With LAK on r2SCAN geometries, we obtain for MgZnO2 (Pmc21) with W on 12.5% of the Zn sites (2.6×10²¹ cm⁻³) (ordered alloy, periodic array of neutral dopants, at the undoped r2SCAN lattice, site symmetry m, no spin-orbit coupling) (remark: not checked against measurements; the host is distorted throughout the cell; another form is close in energy, and other methods may prefer it; the valence band edge is ill-defined) a mean energy of the second-lowest minority-spin W d level in the conduction band (above the valence band edge) of 7.50 eV, a bottom of the second-lowest minority-spin W d level in the conduction band (above the valence band edge) of 6.41 eV, a top of the second-lowest minority-spin W d level in the conduction band (above the valence band edge) of 9.03 eV, a filling of the second-lowest minority-spin W d level in the conduction band of 0.0 % and a share on W of the second-lowest minority-spin W d level in the conduction band of 35 %.